At the PW91 level, TiSiO4 (F-43m) (under +3.6% shear between [110] and [001]) (remark: doubtful: it includes the strain energy of another functional's geometry) shows a ΔE vs. the undeformed cell of 4.072 meV/atom. At the GFN1-xTB (tight binding) level, Sn7Si9 (R3m) (-4.5% biaxial strain in the (0001) plane, other dimensions held) shows a ΔE vs. the undeformed cell of 49.53 meV/atom and a mean in-plane stress σ∥ (positive = tensile) of -7.451 GPa. At the MACE-MPA-0 (machine-learned potential) level, Sn2Cu3Ni3 (Amm2) (+2.4% equibiaxial strain in (100), other strain components zero) shows a ΔE vs. the undeformed cell of 12.81 meV/atom and a mean in-plane stress σ∥ (positive = tensile) of 5.778 GPa. At the DFT-PBEsol level, Cu3Ag2Se4 (P-43m) (+1.6% biaxial strain parallel to (001)) shows a ΔE vs. the undeformed cell of 1.552 meV/atom and a mean in-plane stress σ∥ (positive = tensile) of 0.760 GPa. According to HSEsol, MoWO6 (P4mm) (+1.6% [100] uniaxial strain) (remark: doubtful: it includes the strain energy of another functional's geometry) has a ΔE vs. the undeformed cell of 6.806 meV/atom. At the MACE-MPA-0 (machine-learned potential) level, Mg2ScTa (Pmm2) (+1% biaxial strain in the (001) plane) shows a ΔE vs. the undeformed cell of 1.389 meV/atom and a mean in-plane stress σ∥ (positive = tensile) of 1.072 GPa. According to GFN1-xTB (tight binding), ZrTi4N5 (R-3m) (+2% uniaxial strain along [0001]) has a ΔE vs. the undeformed cell of 3.921 meV/atom and a uniaxial tensile stress (negative in compression) of 6.115 GPa. According to SevenNet-l3i5 (machine-learned potential), perovskite-type Mn4C (-2% biaxial strain parallel to (111)) has a ΔE vs. the undeformed cell of 3.961 meV/atom and a mean in-plane stress σ∥ (positive = tensile) of -3.179 GPa. At the PET-OMAD-S (machine-learned potential) level, cubic perovskite TiBaO3 (-2.4% [111] uniaxial strain) shows a ΔE vs. the undeformed cell of 6.985 meV/atom and a uniaxial tensile stress (negative in compression) of -7.508 GPa. According to rigid-ion Morse (force field), cubic pyrochlore Sc2Ge2O7 (+1.6% equibiaxial strain in (111), other strain components zero) has a ΔE vs. the undeformed cell of 7.424 meV/atom and a mean in-plane stress σ∥ (positive = tensile) of 6.790 GPa. According to rigid-ion Morse (force field), cuprite Cu2O (-1.5% [111] uniaxial strain) has a ΔE vs. the undeformed cell of 0.532 meV/atom and a uniaxial tensile stress (negative in compression) of -0.882 GPa. At the PET-OMAD-S (machine-learned potential) level, AlGaNP (P3m1) (-3% biaxial strain parallel to (10-10)) shows a ΔE vs. the undeformed cell of 19.00 meV/atom and a mean in-plane stress σ∥ (positive = tensile) of -6.609 GPa. According to PET-OMat-S (machine-learned potential), Ta2As3P (Cm) (+1% uniaxial strain along [001]) has a ΔE vs. the undeformed cell of 1.208 meV/atom and a uniaxial tensile stress (negative in compression) of 2.144 GPa. At the GFN1-xTB (tight binding) level, Sn3SiGe4 (P3m1) (-3.6% biaxial strain parallel to (11-20)) shows a ΔE vs. the undeformed cell of 19.34 meV/atom and a mean in-plane stress σ∥ (positive = tensile) of -3.074 GPa. At the DFT-PBEsol level, SiO2 (Pna21) (+1.5% shear strain between [100] and [010]) shows a ΔE vs. the undeformed cell of 0.339 meV/atom and a shear stress component of 0.582 GPa. At the PET-OMAD-S (machine-learned potential) level, InPO4 (Pnma) (+2.4% [010] uniaxial strain) shows a ΔE vs. the undeformed cell of 2.799 meV/atom and a uniaxial tensile stress (negative in compression) of 2.946 GPa.